formula & space group & system & functional & remark & WF [eV] \\
\hline
TaNb$_8$ & #139 & (100) face, 19.6 Å thick & r²SCAN & - & 3.55 \\
MgScCu$_2$Ga$_2$ & #164 & (11-20) face, 4.2 Å thick & HISS+SOC & - & 4.24 \\
NpCu$_2$Ge$_2$ & #139 & (100) face, 8.0 Å thick & r²SCAN & - & 4.07 \\
Y$_2$RhSn & #11 & (010) face, 5.8 Å thick & r2SCAN+SOC & - & 3.32 \\
Y2IrSi & Amm2 & (010) surface, 6.2 Å film & optB88-vdW & - & 3.28 \\
NiCuSb$_2$ & #164 & (11-20) face, 8.1 Å thick & PBEsol & - & 4.58 \\
LaPdNiGe2 & P4/nmm & (100) surface, 8.4 Å film & PBEsol & - & 3.98 \\
RhAg$_2$Zn$_5$ & #139 & (100) face, 3.9 Å thick & LDA & - & 4.05 \\
Ti$_3$Rh$_4$Au & #166 & (10-10) face, 5.0 Å thick & HISS & - & 4.14 \\
Ag2Cu3 & - & (101) film, about 8 Å thick, with In for the outermost Ag & HSE12 & doubtful & 4.06 \\
TaVB$_4$ & #191 & (11-20) face, 6.1 Å thick & PBEsol & - & 5.07 \\
Mn$_5$FeCo$_4$ & #123 & (110) face, 7.9 Å thick & optPBE-vdW & - & 4.89 \\